DFT results

PW91 run on Cs4SnGeCl12 (space group R-3m) (remark: doubtful: it includes the strain energy of another functional's geometry) finished: E_form = -1.52 eV per atom